Simulation summary

Formula & Theory & Remark & Harmonic Allen-Feldman heat conductivity at 300 K [W m-1 K-1] & 300 K thermal diffusivity [mm²/s] \\
\hline
amorphous hafnium aluminum lanthanum titanium oxide (Al/(Hf+Al+La+Ti) = 0.21, La/(Hf+Al+La+Ti) = 0.2, Ti/(Hf+Al+La+Ti) = 0.2) & r²SCAN+rVV10 & a learned potential made the glass; this method failed its lab check; its conductivities tend to be low & 0.821 & 0.338 \\
amorphous zirconium aluminum oxide (Zr$_{0.94}$Al$_{0.06}$O$_{1.97}$) & r²SCAN+rVV10 & a learned potential made the glass; this method failed its lab check; its conductivities tend to be low & 1.06 & 0.419 \\